Calculated properties

## wurtsalt ZnZrN2
HSE results
heat of formation: -1.02 eV atom⁻¹